Simulation summary

[HSE03] hexagonal Br3 Rb1 V1 (P63/mmc) (remark: not the ground state): theoretical bandgap energy = 3.05 eV
[revPBE0] rhombohedral B2 Cd1 O6 Pb1 (R-3): theoretical min. direct gap = 4.247 eV, GH = 50.98 GPa, Young's modulus E in the Hill approximation = 134.8 GPa, C11 = 247.0 GPa, C12 = 110.0 GPa, C13 = 84.32 GPa
[revTPSS] tetragonal Pd2 Ta3 (I4/mmm): electronic density of states near the Fermi level (within about 0.2 eV) = 0.679 states/eV per atom
[r²SCAN] rhombohedral Cd2 Mg1 O5 Zn2 (R3m): crystal density = 5.672 g cm⁻³, ⟨dNN⟩ = 2.002 angstrom, lattice parameter a = 3.338 angstrom, length of lattice vector c = 41.86 angstrom, mean bond length between the O site and its 4 nearest neighbours = 2.066 angstrom
[HSEsol] Ti2NiAl8 (P4/mmm), on the lattice of Zr2NiAl8: theoretical bandgap energy = 0.00 eV
[vdW-DF3-opt2] tetragonal Sb1 Ti1 Zr1 (I4mm): ΔEf = -0.47 eV atom⁻¹
[PBEsol] rhombohedral In1 N2 Sc1 (R-3m), at 15 gigapascals: lowest optical-branch frequency at the BZ center (negative for an imaginary mode) = 162.1 1/cm, average κL at room temperature = 22.90 W/m·K, κ_lat ⊥ c at room temperature = 23.86 W/m·K, c-axis phonon thermal conductivity κph at room temperature = 20.99 W/m·K, lattice thermal conductivity (κxx + κyy + κzz)/3 at room temperature with one isotope per element = 22.94 W/m·K
[HSE06] tetragonal As1 La2 Te1 (P4/mmm): lowest optical-branch frequency at the BZ center (negative for an imaginary mode) = 63.56 1/cm
[r²SCAN-L] SrCaSi4 (P-3m1): atomic volume = 22.3 A^3/atom
[AM05] trigonal Si7 Sn1 (P3m1), -2.4% strain applied along the [1-100] axis: atomic volume = 21.3 A^3/atom
[PET-OMAD-S (machine-learned potential)] tetragonal Au4 Mg3 Y1 (P4/mmm): bulk elastic modulus = 87 GPa
[PET-OMat-S (machine-learned potential)] LaCu2Ga3 (P6/mmm), -0.8% biaxial strain in the (10-10) plane: lowest optical-branch frequency at the BZ center (negative for an imaginary mode) = 72.48 1/cm